{"compound": "the reaction Si2H6* → SiH3SiH2* + H* on Si-terminated Mo3Si(110) precovered with 7.4 Br per nm²", "system": "1.35 nm² cell", "method": "r2SCAN+rVV10//rev-vdW-DF2", "remark": "the same calculation in rev-vdW-DF2 missed its lab check on clean surfaces' barriers; the layer rearranges into a higher form than its reference, and a lower one may exist; an adsorbed state may be short-lived", "reverse activation barrier from the separately adsorbed products [eV]": 0.76}
{"compound": "the reaction SiH2Cl2* → SiH2Cl* + Cl* on Si-terminated TaSi2(10-12) precovered with 3.9 N(CH3)2 per nm²", "system": "1.53 nm² cell", "method": "optB88-vdW//rev-vdW-DF2", "remark": "the same calculation in rev-vdW-DF2 missed its lab check on clean surfaces' barriers; the layer rearranges into a higher form than its reference, and a lower one may exist; further bonds break past the saddle", "reverse activation barrier from the separately adsorbed products [eV]": 1.18, "energy of the transition state relative to the gas-phase reactant [eV]": 0.48}
{"compound": "surface reaction CH3CH2I_ads → CH3CHI_ads + H_ads on Rh(111) with 9.9 × 10¹⁴ cm⁻² of preadsorbed CO", "system": "simulation cell of 1.01 nm² in the surface plane", "method": "rev-vdW-DF2", "remark": "this method missed its lab check on clean surfaces' barriers; the layer rearranges into a higher form than its reference, and a lower one may exist; an adsorbed state may be short-lived", "reverse activation barrier from the separately adsorbed products [eV]": 0.50}
{"compound": "dissociation of adsorbed Ni(CO)4 into adsorbed Ni(CO)3 and CO on mixed Al/Ni-terminated NiAl(110) precovered with 12.8 aluminum atoms per nm²", "system": "simulation cell of 0.94 nm² in the surface plane", "method": "RPBE//rev-vdW-DF2", "remark": "the surface itself rearranges; the saddle has no imaginary mode on a rigid slab", "reverse activation barrier from the separately adsorbed products [eV]": 1.24}
{"compound": "reaction CH3OH* → CH3* + OH* on Ru(0001) precovered with 3.1 Me-amd per nm²", "system": "1.59 nm² cell, Me-amd: N,N'-dimethylacetamidinate", "method": "RPBE//rev-vdW-DF2", "remark": "the barrier may be too low, as DFT didn't follow the whole path", "reverse activation barrier from the separately adsorbed products [eV]": 1.63, "energy of the transition state relative to the gas-phase reactant [eV]": 2.32}
{"compound": "loss of one hydrogen atom from CH3* to give CH2* + H* on Ir(211) precovered with CH3 at 8.2 per nm²", "system": "simulation cell of 1.09 nm² in the surface plane", "method": "RPBE//rev-vdW-DF2", "remark": "the layer rearranges into a higher form than its reference, and a lower one may exist; the barrier may be too high, as the path starts above the reactants' lowest state", "reverse activation barrier from the separately adsorbed products [eV]": 0.56}
{"compound": "SiH3Cl* scission to SiH2Cl* + H* on Si-terminated IrSi (011) (axis convention b < a < c) precovered by 19.1 Ir nm⁻²", "system": "simulation cell of 1.57 nm² in the surface plane", "method": "optB88-vdW//rev-vdW-DF2", "remark": "the same calculation in rev-vdW-DF2 missed its lab check on clean surfaces' barriers; an adsorbed state may be short-lived; the saddle is mainly another motion than the bond's breaking", "reverse activation barrier from the separately adsorbed products [eV]": 2.08}
{"compound": "decomposition of Si3H8* into SiH3SiH2SiH2* and H* over Si-terminated C54 TiSi2(111) with N(CH3)2 preadsorbed at 3.7 × 10¹⁴ cm⁻²", "system": "simulation cell of 1.36 nm² in the surface plane", "method": "RPBE//rev-vdW-DF2", "remark": "the layer rearranges into a higher form than its reference, and a lower one may exist; an adsorbed state may be short-lived; the surface itself rearranges", "reverse activation barrier from the separately adsorbed products [eV]": 1.18}
{"compound": "surface reaction HCOOH_ads → HCOO_ads + H_ads on Mo(110) with 2.9 × 10¹⁴ cm⁻² of preadsorbed (CH3)3CN", "system": "simulation cell of 1.75 nm² in the surface plane", "method": "RPBE//rev-vdW-DF2", "reverse activation barrier from the separately adsorbed products [eV]": 1.72}
{"compound": "reaction Si3H8* → SiH3SiH2* + SiH3* on Ru/Si-terminated CsCl-type RuSi(110) precovered with 7.2 Cl per nm²", "system": "simulation cell of 0.97 nm² in the surface plane", "method": "r2SCAN+rVV10//rev-vdW-DF2", "remark": "the same calculation in rev-vdW-DF2 missed its lab check on clean surfaces' barriers; the surface itself rearranges; an adsorbate has partly split; the layer rearranges into a higher form than its reference, and a lower one may exist; only an estimate, as no saddle converged", "reverse activation barrier from the separately adsorbed products [eV]": 0.74}